Calculated properties

HSE06 gives Tc on In's site in bixbyite In2O3 (Ia-3) (charge +1, spin 3/2, on the In site with 6 O at a mean 2.18 Å, about S6 symmetry, nucleus: In with 6 O at 2.12 to 2.27 Å, 3.35 Å from the atom with the most spin, mean of 6 alike) (remark: the isotropic part lacks core polarization) a smallest-magnitude principal value of the ¹¹⁵In hyperfine tensor of 60.9 MHz, a ¹¹⁵In A-tensor principal component (middle in magnitude) of 61.1 MHz and a largest-magnitude principal value of the ¹¹⁵In hyperfine tensor of 66.9 MHz.